{"formula": "a-SiO2 with an OH site density of 4.1 sites/nm²", "case": "tricarbonyl(cycloheptatriene)molybdenum adsorbed, 1.45 nm² surface unit cell, gas-phase pressure of 10 Pa", "xc": "transition-state theory on HSE06-D3(BJ)//r2SCAN+rVV10", "remark": "not checked against measurements; one patch of a glass that a learned potential made; the slab has a lower form", "log₁₀ of the equilibrium fractional surface coverage of the undissociated molecule at 250 °C, reactions excluded": -3.9}